r2SCAN ΔSCF predicts that an O atom (neighbours In at 2.09 Å (which has 5 O), In at 2.12 Å (6 O), In at 2.20 Å (5 O), In at 2.39 Å (5 O); 2.7 Å from the defect) at interstitial H (charge -1; as H on metal; nearest metals In at 1.8 Å, In at 2.3 Å, In at 2.4 Å, In at 3.6 Å and In at 3.7 Å) in amorphous oxide of In and Zn in the atomic ratio 5:1 (remark: not checked against measurements; a learned potential made the glass; usually not the lowest form at this charge; includes a lasting rearrangement of the glass; without the cell's charged background, about 0.2 eV higher per unit of positive charge) has a ΔBE(O 1s) relative to the O mean in the defect-free film of 0.39 eV.
r2SCAN+rVV10 gives a single Na adatom on Ge(100)-(2×1), with one H on each dimer atom (remark: this method missed its lab check on metal adatoms; it lies within the top layers, so is no ordinary adatom; may depend on the cell and k-mesh) an atomic adsorption energy with respect to the isolated atom (negative means binding) of -1.095 eV.